With r2SCAN+rVV10, we obtain for Ge₃Bi₂Te₆ (space group R3m, #160) (+1.5% [11-20] uniaxial strain) a mean transverse strain of -0.501 %.
With PBEsol, we obtain for thallium arsenic selenide (space group R3m, #160) (+2.25% [1-100] uniaxial strain) a mean transverse strain of -0.989 %.
Calculations on Sr3Ta2TiO9 (space group P-3m1) (-0.8% uniaxial strain along [11-20]) with r2SCAN yield a mean transverse strain of 0.236 %.
Calculations on SnSb₃ (space group R-3m, #166) (-2% [11-20] uniaxial strain) with r2SCAN yield a mean transverse strain of 0.738 %.
Calculations on Ca₂Au₄Zn₃Ga (space group P-4m2, #115) (-1.5% [110] uniaxial strain) with r2SCAN yield a mean transverse strain of 0.541 %.
With r2SCAN+D3(BJ), we obtain for Ta2Mo2S7Te (space group P3m1) (+1% uniaxial strain along [1-100]) a mean transverse strain of -0.194 %.
Calculations on NiAs-type niobium(II) sulfide (-1.5% [11-20] uniaxial strain) with r2SCAN yield a mean transverse strain of 0.499 %.
Calculations on YSc₂S₃ (space group P-3m1, #164) (-3% [11-20] uniaxial strain) with r2SCAN yield a mean transverse strain of 1.011 %.